We ran r2SCAN on orthorhombic In3Li2Ge3 (space group Imm2) and found that its density is 5.20 g/cc, its E_hull (compound itself excluded from the hull) is 37 meV atom⁻¹, its cohesion energy is 2.96 eV atom⁻¹ and its DOS at the Fermi level is 0.27 per eV per atom.